thallium-doped SiGe (F-43m) with a dopant concentration of 7.3×10²⁰ atoms/cm³ (3.12% of the silicon replaced), ordered alloy, periodic dopants (q = 0, site sym. -43m), undoped r2SCAN cell
functional: DFT-r2SCAN
remark: not checked against measurements
average bond length around Tl: 2.577 Å
Tl off-centering distance: 0.00 Å
mean bond distance between the atom to be replaced and its first neighbours in the perfect host crystal: 2.402 Å

Tl-substituted InGaZnO₄ (R3m, 11.1% of the Ga sublattice, 1.4×10²¹ cm⁻³), crystal with Ga and Zn in separate layers, periodic array of neutral dopants, at the undoped r2SCAN lattice, site symmetry m
functional: DFT-r2SCAN
remark: not checked against measurements; the cell's shape limits the site symmetry
average bond length around Tl: 2.142 Å
shortest bond length around Tl: 2.125 Å
d_max(Tl–NN): 2.155 Å
Tl off-centering distance: 0.04 Å
mean bond distance between the atom to be replaced and its first neighbours in the perfect host crystal: 1.932 Å